When a neutral barium vacancy defect (v_Ba) in BaAgGa3 (I4mm) (25-atom supercell, referenced to the pure elements) is calculated with DFT-r2SCAN (remark: doubtful), the formation energy E_f is 3.57 eV.

We ran DFT-PBEsol on CaMgFe6O10 (Amm2) and found that its net magnetization is 1.11 Bohr magnetons per atom.

When GdVO4 (I41/amd) is calculated with PBEsol+SOC, the maximum spin magnetic moment on a single atom is 6.743 μ_B and the largest magnitude of the atomic orbital moment μL is 0.013 μ_B.

We ran DFT-r2SCAN on the (1 0 0) surface plane of Ni2ZrGe2 (P4/nmm) (film 7.6 angstroms in thickness) and found that its vacuum work function is 4.17 eV.

We ran PBEsol+DMFT on NbV2Ru6Zn3 (Immm) and found that its calculated E_gap is 0.00 eV.

When a (100) film of SrCuO2 (about 9 Å thick, with Co for the outermost Cu) is calculated with optB88-vdW, the vacuum work function is 2.01 eV.

We ran DFT-PBEsol on gold incorporated on the cadmium sublattice (Au_Cd) (site 1 of 4) in Cd2Zn2S3Se (R3m) (1/12 substitution) and found that its calculated maximum gap around the Fermi energy is 0.514 eV and its calculated highest occupied to lowest unoccupied eigenvalue gap is 0.000 eV.

We ran PBEsol0 on a neutral niobium vacancy defect (v_Nb) in NbS2F2 (P-1) (supercell of 30 atoms) and found that its calculated highest occupied to lowest unoccupied eigenvalue gap is 1.842 eV, its net magnetic moment of the simulation cell (spin only) is 1 μ_B and its maximum spin magnetic moment on a single atom is 0.312 μ_B.

When cobalt incorporated on the aluminum sublattice (Co_Al) (site 1 of 3) in Cu3GaAl2Se6 (C2) (1/8 substitution) is calculated with DFT-r2SCAN, the a is 7.899 Å, the b-axis lattice constant is 11.07 Å, the lattice constant c is 12.49 Å, the mean dopant–neighbour distance over the 4 closest atoms is 2.382 Å and the relative change in mean atomic volume is -0.362 %.

We ran DFT-HSE06 on Rb2ReBr6 (Fm-3m) (remark: not the ground state; doubtful: a hybrid seldom loses a moment, so this one has probably kept a false state from its start) and found that its calculated maximum gap around the Fermi energy is 2.002 eV, its calculated highest occupied to lowest unoccupied eigenvalue gap is 2.002 eV and its maximum spin magnetic moment on a single atom is 0.000 μ_B.

We ran TASK on a sheet of Sn2SSe3 (Cm) (1 layer) and found that its calculated direct band gap is 1.751 eV.

When the (0 1 0) surface plane of In3Al2P4As (Imm2) (film 8.1 angstroms in thickness) is calculated with DFT-HSE06, the CBM depth below vacuum is 3.90 eV.

When the (0 1 0) surface plane of Mg3SeTe2 (Cc) (film 13.3 angstroms in thickness) is calculated with HSEsol, the calculated direct band gap is 3.161 eV.

When Sc2Se2Te (Immm) is calculated with PET-OMAD-S (machine-learned potential), the formation enthalpy is -1.53 eV atom⁻¹.

When CuPbF6 (P-1) is calculated with LDA+U, the maximum spin magnetic moment on a single atom is 0.781 μ_B.

We ran DFT-PBEsol on the (10-10) surface of Mg3CuAl3Ge2 (P-62m) (11.6 Å film) and found that its vacuum work function is 3.86 eV.

When SrIrZn2 (P63/mmc) is calculated with r²SCAN+D3(BJ), the density of states N(E) averaged over approximately EF ± 0.2 eV is 0.530 states/eV per atom.

When the (1 0 0) surface plane of SrCuGaSi2 (I-4m2) (film 8.5 angstroms in thickness) is calculated with DFT-HSE06, the density of states N(E) averaged over approximately EF ± 0.2 eV is 0.349 states/eV per atom.

When the (100) surface of Zr2PtGe (P21/m) (10.2 Å film) is calculated with DFT-HSE06, the vacuum work function is 3.84 eV.

When the (001) surface of MgRh4Se8 (F-43m) (5.2 Å film) is calculated with r²SCAN+SOC (remark: doubtful: it includes the strain energy of another functional's geometry), the surface energy is 0.46 J m-2.

When a neutral magnesium vacancy defect (v_Mg) (site 4 of 4) in Mg3Y2 (P4/mmm) (40-atom cell, Y-rich growth conditions) is calculated with DFT-r2SCAN, the formation energy E_f is 1.54 eV.

When the (010) surface of Sr5AgO6 (C2/m) (10.5 Å film) is calculated with r²SCAN+D4, the density of states N(E) averaged over approximately EF ± 0.2 eV is 0.395 states/eV per atom.

We ran DFT-r2SCAN on the (1 0 0) surface plane of NaBTiO4 (I-4) (film 12.3 angstroms in thickness) and found that its surface energy is 1.90 J m-2.

We ran DFT-r2SCAN on gallium incorporated on the tin sublattice (Ga_Sn) in SnTiO3 (P-1) (1/6 substitution) and found that its ΔE_sub is 0.61 eV.

When the (10-10) surface plane of Ir7Rh2 (P-31m) (film 8.1 angstroms in thickness) is calculated with PET-MAD-S 1.6 (machine-learned potential), the surface energy is 2.78 J m-2.

We ran r²SCAN+D3(BJ)+SOC on the (0 0 1) surface plane of MgLa3Al (Cmcm) (film 5.4 angstroms in thickness) and found that its vacuum work function is 3.12 eV.

We ran DFT-PBEsol on the (1 1 0) surface plane of ScZr4Cu (P4/mmm) (film 4.5 angstroms in thickness) and found that its density of states N(E) averaged over approximately EF ± 0.2 eV is 1.403 states/eV per atom.

We ran DFT-PBEsol on a (010) film of Nb3Pd (about 9 Å thick ({110} on the underlying cubic axes)) and found that its vacuum work function is 4.46 eV.

When Cu2CdSiTe3S (Pc) is calculated with HSE12s, the calculated E_gap is 1.44 eV.

We ran DFT-r2SCAN on CaYAgAl (F-43m) and found that its a is 7.323 Å.

We ran DFT-PBEsol on Ba4ZnAg3Pb4 (Imm2) and found that its mean atomic volume is 31.7 Å³ per atom.

We ran DD-PBE0 on orthorhombic SrZrO3 (Pnma) and found that its calculated maximum gap around the Fermi energy is 5.930 eV and its calculated highest occupied to lowest unoccupied eigenvalue gap is 5.930 eV.